DFT results

NO(ads) on a-SiO₂, Si-CH₃ site density 4.1 /nm² (coverage 0.69 per nm², intact) was studied in r²SCAN+rVV10 (remark: one small patch, and a learned potential made the glass; at best metastable, as a reacted form is lower in r2SCAN+rVV10), where its shortest nonbonded distance from adsorbate N to surface O equals 2.88 Å and its largest change in N-O bond length on adsorption equals 0.001 Å.